Computed values

Crystal  Case  Theory  Mean bond length from Ce to Cl [Å]  Mean bond length from Ce to water [Å]  Number of hydrogen bonds donated to the outer waters  Number of hydrogen bonds accepted from the outer waters
[CeCl(H2O)7]3+ in water  singlet, square-antiprismatic coordination  B3LYP-D4/C-PCM with 12 explicit outer waters  2.652  2.426  12  1